Computed values

Au2TbCa3As4 (R-3m) by r2SCAN (remark: 4f moments left out) -> net moment 0.00 μB/atom
TcTi11Pb12O35F (Fmm2) by HSEsol (remark: the magnetic order is undecided) -> net moment 0.03 μB/atom
Ba2Na2CsH5Br2 (I4/mmm) by r2SCAN -> net moment 0.00 μB/atom
ordered AlSb0.25As0.75 (I-42m) by r2SCAN+rVV10 -> net moment 0.00 μB/atom